First-principles data

amorphous MoO₃ with an OH density of 4.1 nm⁻², as a model of native Mo oxide, H2 adsorbed on a full inhibitor layer of butylphosphonic acid (bound by BuPO3H2 + OH* → PC4H10O3* + H2O; 3.4 per nm²), 1.46 nm² cell; transition-state theory on optB88-vdW//r2SCAN+rVV10 (remark: r2SCAN+rVV10 missed its lab check on layers' densities and losses; one patch of a glass that a learned potential made; the reference surface relaxed to a lower form); Arrhenius parameter Ea of molecular desorption at 250 °C: 0.01 eV; log10 of the molecular desorption rate constant in s⁻¹ at 150 °C: 12.5; log10 of the molecular desorption rate constant in s⁻¹ at 250 °C: 12.5; log10 of the molecular desorption rate constant in s⁻¹ at 350 °C: 12.5; log10 of the molecular desorption rate constant in s⁻¹ at 450 °C: 12.5
amorphous HfO2 with 6.7 OH per nm², reaction C6H5FN* + H* → FC6H4NH2 at a full inhibitor layer of FC6H4NH2 (bound by FC6H4NH2 + OH* → C6H5NF* + H2O; 3.3 per nm²), 1.19 nm² cell; transition-state theory on rev-vdW-DF2//r2SCAN+rVV10 (remark: r2SCAN+rVV10 missed its lab check on layers' densities and losses; one patch of a glass that a learned potential made; with estimated vibrations); log10(kf/s⁻¹) at 250 °C: 4.1
clean (100)-oriented TiN surface, ZrCl4 adsorbed on a full inhibitor layer of aniline (bound by aniline → C6H6N* + ½ H2; 4.5 per nm²), 1.78 nm² cell; r2SCAN+rVV10 (remark: not checked against measurements); molecular adsorption energy (negative if bound): -0.42 eV
bare Ru(10-10) against amorphous Si₃N₄ having 4.3 NH₂ and 4.3 NH sites per nm², initial uptake of MoF6 with no inhibitor, precursor at 10 Pa; transition-state theory on r2SCAN+rVV10 (no better than guessing on published processes) (remark: this method missed its lab check on sticking probabilities; first steps on ideal surfaces, not a film's selectivity; one patch of a glass that a learned potential made; the slab has a lower form; this approach missed its lab check on selectivity; uptake on Ru(10-10) may be too high); log10 of the uptake rate ratio of Ru(10-10) to Si₃N₄ at 250 °C: 0.2; log10 of the uptake rate ratio of Ru(10-10) to Si₃N₄ at 400 °C: 1.0; log10 of the uptake rate ratio of Ru(10-10) to Si₃N₄ at 550 °C: 1.7
bare Cu(111), bis(ethylcyclopentadienyl)ruthenium adsorbed on a full inhibitor layer of 1-hexene (bound by BuCHCH2 → C6H11* + ½ H2; 2.7 per nm²), less one molecule per cell,, 1.48 nm² cell; transition-state theory on optB88-vdW//r2SCAN+rVV10 (remark: not checked against measurements; the inhibitors move aside, over an unknown barrier; with estimated vibrations); Arrhenius parameter Ea of molecular desorption at 250 °C: 1.30 eV; log10 of the molecular desorption rate constant in s⁻¹ at 150 °C: 2.7; log10 of the molecular desorption rate constant in s⁻¹ at 250 °C: 5.7; log10 of the molecular desorption rate constant in s⁻¹ at 350 °C: 7.7
amorphous Al₂O₃ with 7.2 OH/nm², bis(acetylacetonato)dioxomolybdenum adsorbed on a full inhibitor layer of bis(dimethylamino)dimethylsilane (bound by SiMe2(NMe2)2 + H* → SiC4H12N* + C2H7N; 1.8 per nm²), less one molecule per cell,, 1.11 nm² cell, gas at 10 Pa; transition-state theory on rev-vdW-DF2//r2SCAN+rVV10 (remark: not checked against measurements; crowded by its periodic images; one patch of a glass that a learned potential made; the slab has a lower form; with estimated vibrations); log10 θeq of the intact molecule at 250 °C, neglecting reactions: -1.6
a-SiO₂ in the dried state (surface concentration of free OH: 1.4/nm²) with Si sites that are strained and exposed, HfCl4 adsorbed, 1.45 nm² cell, gas at 10 Pa; transition-state theory on rev-vdW-DF2//r2SCAN+rVV10 (remark: not checked against measurements; one patch of a glass that a learned potential made; the slab has a lower form); log10 θeq of the intact molecule at 250 °C, neglecting reactions: -4.5
bare W(110), HfI4 adsorbed on a full inhibitor layer of butanethiol (bound by BuSH → C4H9S* + ½ H2; 6.1 per nm²), less one molecule per cell,, 1.48 nm² cell; rev-vdW-DF2//r2SCAN+rVV10 (remark: not checked against measurements; the reference layer relaxed to a lower form); molecular adsorption energy (negative if bound): -0.50 eV
(110) face of molybdenum with a half monolayer of atomic oxygen adsorbed in threefold hollow positions (2×1 periodicity), reaction Ru(dmbd)(CO)3 → C9H9O3Ru* + H* (by C-H scission, on the surface's metal atoms; Ru(dmbd)(CO)3 = tricarbonyl(2,3-dimethylbutadiene)ruthenium), 1.12 nm² cell, gas at 10 Pa; transition-state theory on r2SCAN+rVV10 (remark: this method missed its lab check on sticking probabilities; assumes that the H is carried off; includes a rearrangement of the surface); log10 of the net rate per site in s⁻¹ at 150 °C, for this reaction in the absence of competing ones: -6.4; log10 of the net rate per site in s⁻¹ at 250 °C, for this reaction in the absence of competing ones: -2.6; log10 of the net rate per site in s⁻¹ at 350 °C, for this reaction in the absence of competing ones: 0.0; log10 of the net rate per site in s⁻¹ at 450 °C, for this reaction in the absence of competing ones: 1.0
clean (111) face of CoSi₂ exposing a Si-Co-Si triple layer, reaction Ru(tmm)(CO)3 → Ru(tmm)(CO)2* + CO* (Ru(tmm)(CO)3 = tricarbonyl(trimethylenemethane)ruthenium) at a full inhibitor layer of (dimethylamino)trimethylsilane (bound by SiMe3(NMe2) → SiC5H14N* + H*; 2.7 per nm²), 1.10 nm² cell; r2SCAN+rVV10 (remark: not checked against measurements; a higher saddle may lie on the way; a spectator ligand has slipped on or left its metal; from a constrained structure, not a true saddle; the top may be a constrained point on the way into the layer); transition-state energy referenced to the reactants at infinite separation: 1.36 eV; reaction barrier from the adsorbed state: 1.85 eV; ΔETS, inhibited minus uninhibited surface, each at its best site: 3.35 eV
amorphous TiO₂ with 4.1 OH/nm², reaction Ru(acac)2(CO)2 → Ru(acac)2(CO)* + CO (Ru(acac)2(CO)2 = bis(acetylacetonato)dicarbonylruthenium), 1.46 nm² cell; optB88-vdW//r2SCAN+rVV10 (remark: not checked against measurements; one patch of a glass that a learned potential made); ΔE_rxn (separated reactants → adsorbed products): -0.63 eV; reaction energy including product desorption, relative to the separated reactants: -0.42 eV; gaseous product desorption energy: 0.21 eV
clean Ru(0001), tetrakis(dimethylamido)hafnium adsorbed on a full inhibitor layer of 1-octanethiol (bound by OctSH → C8H17S* + ½ H2; 5.7 per nm²), 1.57 nm² cell, gas at 10 Pa; transition-state theory on r2SCAN+rVV10 (remark: not checked against measurements; with estimated vibrations); log10 θeq of the intact molecule at 250 °C, neglecting reactions: -11.3
disordered RuO2 layer on Ru(0001), with 3.8 OH per nm² (a model of ruthenium's native oxide), reaction O-H* + Hf(NMe2)4 → O-Hf(NMe2)3* + HNMe2 (Hf(NMe2)4 = tetrakis(dimethylamido)hafnium) at a full inhibitor layer of 3-hexyne (bound by hexyne → C6H10*; 0.6 per nm²), 1.57 nm² cell, gas at 10 Pa; transition-state theory on optB88-vdW//r2SCAN+rVV10 (remark: not checked against measurements; an unconfirmed saddle; its electronic state is in doubt; one patch of a glass that a learned potential made; the separated products may be too high; with estimated vibrations); log10 of the net rate per site in s⁻¹ at 150 °C, for this reaction in the absence of competing ones: 4.1; log10 of the net rate per site in s⁻¹ at 250 °C, for this reaction in the absence of competing ones: 4.1; log10 of the net rate per site in s⁻¹ at 350 °C, for this reaction in the absence of competing ones: 4.0
wurtzite CoO(0001) with 5.7 bridging OH per nm² (a model of native cobalt oxide), reaction Ru(tmm)(CO)3 → Ru(tmm)(CO)2* + CO (Ru(tmm)(CO)3 = tricarbonyl(trimethylenemethane)ruthenium) at a full inhibitor layer of butylphosphonic acid (bound by BuPO3H2 → PC4H10O3* + H*; 2.8 per nm²), 1.40 nm² cell; rev-vdW-DF2//r2SCAN+rVV10 (remark: not checked against measurements; a product has no bond to the surface, and might desorb; this method nearly closes the oxide's gap); ΔE_rxn (separated reactants → adsorbed products): 1.55 eV; reaction energy including product desorption, relative to the separated reactants: 1.74 eV
Ru(0001) versus a-HfO₂, both bare, initial uptake of (1-ethyl-1,4-cyclohexadiene)(ethylbenzene)ruthenium with no inhibitor, precursor at 10 Pa; transition-state theory on optB88-vdW//r2SCAN+rVV10 (no better than guessing on published processes) (remark: r2SCAN+rVV10 missed its lab check on sticking probabilities; first steps on ideal surfaces, not a film's selectivity; one patch of a glass that a learned potential made; the limits are for a further step that takes 1 s or no time; this approach missed its lab check on selectivity; uptake on Ru(0001) may be too high; uptake on bare HfO2 is rough); lower bound on log10[r(Ru(0001))/r(bare HfO₂)] at 250 °C: 0.0; log10 uptake-rate ratio Ru(0001) / bare HfO₂, upper limit, at 250 °C: 1.9
clean (110)-oriented NiAl surface, reaction [C4H9S]* + MoO2Cl2 → Cl* + [C4H9S]MoO2Cl at a full inhibitor layer of butanethiol (bound by BuSH → C4H9S* + ½ H2; 6.5 per nm²), 0.92 nm² cell; r2SCAN+rVV10 (remark: not checked against measurements; a lower path may exist; an inhibitor lifts off the surface, over an unknown barrier; from a constrained structure, not a true saddle; includes a rearrangement of the surface; the top may be a constrained point on the way into the layer); transition-state energy referenced to the reactants at infinite separation: 0.82 eV
AlN(0001), with NH2 on three in four of the top Al atoms and NH3 on the rest, carrying the product of N-H* + MoO2(acac)2 → N-MoO(OH)(acac)2*, reaction MoO(OH)(acac)2* + H2 → MoHO(OH)(acac)* + Hacac, 1.00 nm² cell; rev-vdW-DF2//r2SCAN+rVV10 (remark: not checked against measurements; an unconfirmed saddle; the polar slab has an unscreened field; the precursor's own reaction is doubtful; the saddle covers only part of the step); transition-state energy referenced to the reactants at infinite separation: 0.81 eV
amorphous Si3N4 with 4.3 NH2 and 4.3 NH per nm², bis(ethylcyclopentadienyl)ruthenium adsorbed on a full inhibitor layer of phenol (bound by phenol → C6H5O* + H*; 1.7 per nm²), 1.16 nm² cell, gas at 10 Pa; transition-state theory on HSE06-D3(BJ)//r2SCAN+rVV10 (remark: not checked against measurements; one patch of a glass that a learned potential made; the slab has a lower form; with estimated vibrations); log10 θeq of the intact molecule at 250 °C, neglecting reactions: -3.6
Ge(100)-(2×1):H with one H per dimer atom, reaction Ge-H* + MoOCl4 → Ge-Cl* + MoHOCl3, 1.28 nm² cell, gas at 10 Pa; transition-state theory on r2SCAN+rVV10 (remark: this method missed its lab check on sticking probabilities); log10(k_rev/s⁻¹) at 250 °C: 8.9; lg of the reactive collision probability at the surface at 250 °C: -4.2
clean Rh(111), reaction Hf(NMe2)4 → C8H23HfN4* + H* (by C-H scission; Hf(NMe2)4 = tetrakis(dimethylamido)hafnium) at a full inhibitor layer of aniline (bound by aniline → C6H6N* + ½ H2; 3.0 per nm²), less one molecule per cell,, 0.99 nm² cell, gas at 10 Pa; transition-state theory on rev-vdW-DF2//r2SCAN+rVV10 (remark: not checked against measurements; its electronic state is in doubt; r2SCAN+rVV10's magnetism here may be an artefact; with estimated vibrations); kB T² d ln k/dT for the reaction from the adsorbed state at 250 °C: 0.32 eV; log10 k_fwd (k_fwd in s⁻¹, adsorbed reactant) at 250 °C: 10.0; log10(k_rev/s⁻¹) at 250 °C: 7.9; lg of the reactive collision probability at the surface at 250 °C: -2.2
OH-terminated wurtzite ZnO(0001) with a bridging hydroxyl density of 5.6 nm⁻², reaction Ru(EtCp)2 → Ru(EtCp)* + EtCp* (Ru(EtCp)2 = bis(ethylcyclopentadienyl)ruthenium) at a full inhibitor layer of aniline (bound by aniline + OH* → C6H6N* + H2O; 4.9 per nm²), 1.44 nm² cell, gas at 10 Pa; transition-state theory on HSE06-D3(BJ)//r2SCAN+rVV10 (remark: not checked against measurements; from a constrained structure, not a true saddle; the final products' energy is unknown; the polar slab has an unscreened field; with estimated vibrations); log10 of the net rate per site in s⁻¹ at 150 °C, for this reaction in the absence of competing ones: -112.6; log10 of the net rate per site in s⁻¹ at 250 °C, for this reaction in the absence of competing ones: -91.2; log10 of the net rate per site in s⁻¹ at 350 °C, for this reaction in the absence of competing ones: -76.7
pristine Ru(0001) compared to a-Al₂O₃ with a surface OH density of 7.2 per nm², initial uptake of (1-ethyl-1,4-cyclohexadiene)(ethylbenzene)ruthenium with no inhibitor, precursor at 10 Pa; transition-state theory on optB88-vdW//r2SCAN+rVV10 (no better than guessing on published processes) (remark: r2SCAN+rVV10 missed its lab check on sticking probabilities; first steps on ideal surfaces, not a film's selectivity; one patch of a glass that a learned potential made; the limits are for a further step that takes 1 s or no time; the slab has a lower form; this approach missed its lab check on selectivity; uptake on Al2O3 may be too low; uptake on Ru(0001) may be too high); upper limit of the common logarithm of the uptake rate on Ru(0001) divided by that on Al₂O₃, 350 °C: 15.6
amorphous Ta₂O₅ with 4.7 OH/nm², tricarbonyl(trimethylenemethane)ruthenium adsorbed on a full inhibitor layer of butylphosphonic acid (bound by BuPO3H2 + OH* → PC4H10O3* + H2O; 4.7 per nm²), less one molecule per cell,, 1.27 nm² cell, gas at 10 Pa; transition-state theory on r2SCAN+rVV10 (remark: not checked against measurements; one patch of a glass that a learned potential made; the reference layer relaxed to a lower form; the slab has a lower form; with estimated vibrations); log10 θeq of the intact molecule at 250 °C, neglecting reactions: -8.0
clean Co(0001), reaction [C6H5N]H* + CoCp(CO)2 → [C6H5N]Co(CO)2* + CpH (CoCp(CO)2 = dicarbonyl(cyclopentadienyl)cobalt) at a full inhibitor layer of aniline (bound by aniline → C6H6N* + ½ H2; 2.0 per nm²), 1.47 nm² cell; rev-vdW-DF2//r2SCAN+rVV10 (remark: not checked against measurements); transition-state energy referenced to the reactants at infinite separation: 0.89 eV; reaction barrier from the adsorbed state: 1.60 eV; ΔE_rxn (separated reactants → adsorbed products): 0.41 eV; reaction energy including product desorption, relative to the separated reactants: -0.37 eV
bare (001) surface of tetragonal β-Mo₂N-type W₂N, bis(ethylcyclopentadienyl)ruthenium adsorbed on a full inhibitor layer of (dimethylamino)trimethylsilane (bound by SiMe3(NMe2) → SiC5H14N* + ½ H2; 2.0 per nm²), 1.46 nm² cell, gas at 10 Pa; transition-state theory on rev-vdW-DF2//r2SCAN+rVV10 (remark: not checked against measurements; its electronic state is in doubt; the slab has a lower form; with estimated vibrations); log10 θeq of the intact molecule at 250 °C, neglecting reactions: -6.4
amorphous WO3 with 4.1 OH per nm² (a model of tungsten's native oxide), carrying the product of Mo(C6H6)2 → Mo(C6H6)* + C6H6, reaction Mo(C6H6)* + H2 → MoH(C6H6)* + H* (with that H on an atom that held the fragment), 1.46 nm² cell; r2SCAN+rVV10 (remark: its electronic state is in doubt; one patch of a glass that a learned potential made; the precursor's own reaction is doubtful); H–O separation at the saddle point for the bond that forms: 1.35 Å; Mo–H separation at the saddle point for the bond that forms: 1.83 Å; interatomic H–H distance at the TS for a bond that breaks: 0.95 Å; minimum possible magnitude of the transition state's imaginary frequency: 847 1/cm
Si₀.₅Ge₀.₅(100)-(2×1) with the dangling bond of each dimer atom saturated by one H, MoCl5 adsorbed, 1.22 nm² cell, gas at 10 Pa; transition-state theory on HSE06-D3(BJ)//r2SCAN+rVV10 (remark: not checked against measurements; one random arrangement of the alloy); log10 θeq of the intact molecule at 250 °C, neglecting reactions: -3.1
clean Pt(111), reaction Ru(tmm)(CO)3 → Ru(tmm)(CO)2* + CO* (Ru(tmm)(CO)3 = tricarbonyl(trimethylenemethane)ruthenium) at a full inhibitor layer of 3-hexyne (bound by hexyne → C6H9* + ½ H2; 3.0 per nm²), 1.67 nm² cell; r2SCAN+rVV10 (remark: a surface atom is drawn up, over an unknown barrier; an unconfirmed saddle; the inhibitors move aside, over an unknown barrier); Bader net atomic charge of the reacting Ru at the saddle point: 0.77 e; Bader net atomic charge of the reacting C at the saddle point: 1.04 e
clean TiSi₂(001) with the C54 structure, reaction C2H5O* → C2H5* + O* at a full inhibitor layer of ethanol (bound by EtOH → C2H5O* + H*; 5.1 per nm²), 1.57 nm² cell; transition-state theory on r2SCAN+rVV10 (remark: this method missed its lab check on layers' densities and losses; a lower path may exist; other bonds change too; the loss may only thin the layer; the product can fall back, so it assumes a further step that takes 1 s; the products may lie far above their lowest places; the slab has a lower form; with estimated vibrations); log10 of the net rate per site in s⁻¹ at 150 °C, for this reaction in the absence of competing ones: -5.6; log10 of the net rate per site in s⁻¹ at 250 °C, for this reaction in the absence of competing ones: -1.9; log10 of the net rate per site in s⁻¹ at 350 °C, for this reaction in the absence of competing ones: -0.3; log10 of the net rate per site in s⁻¹ at 450 °C, for this reaction in the absence of competing ones: -0.2
pristine cubic TaN(100), distorted, (dimethylamino)trimethylsilane adsorbed, 1.54 nm² cell, gas at 10 Pa; transition-state theory on optB88-vdW//r2SCAN+rVV10 (remark: not checked against measurements; a structure isn't fully relaxed; its electronic state is in doubt; the ideal slab's distortion is peculiar to this cell); log10 θeq of the intact molecule at 250 °C, neglecting reactions: -4.7
bare WC(0001), ending in W versus amorphous SiO2 with 4.1 OH per nm², initial uptake of tricarbonyl(trimethylenemethane)ruthenium with no inhibitor, precursor at 10 Pa; transition-state theory on rev-vdW-DF2//r2SCAN+rVV10 (no better than guessing on published processes) (remark: this method missed its lab check on sticking probabilities; first steps on ideal surfaces, not a film's selectivity; one patch of a glass that a learned potential made; the reference surface relaxed to a lower form; the slab has a lower form; this approach missed its lab check on selectivity; uptake on WC(0001) may be too high); lg of the uptake rate on WC(0001) relative to that on SiO₂, at 150 °C: 8.7